Computed values

[r2SCAN ΔSCF on r2SCAN+rVV10 geometries] clean (0001) surface of β-Si3N4, surface N atom (bonded to 2 Si, and to Si of the adsorbate; 0.2 Å below the adsorbate-free surface's top heavy atom) beside reacted SiMe3(NHSiMe3) (split into C5H16NSi2 (on N and Si) and CH3 (on Si)), coverage 0.67 per nm² (remark: its lab check passed, but had no case like this; the surface is metastable, as it has a lower form; other products may be lower): N 1s core-level binding energy (CLBE, from the surface's pre-adsorption vacuum level, aligned to one measured peak) = 403.09 eV, N 1s relative binding energy (substrate line set to zero) = 0.46 eV, initial-state N 1s chemical shift referenced to the substrate signal = 0.41 eV, final-state relaxation term in BE(N 1s) − BE(substrate N 1s) = 0.05 eV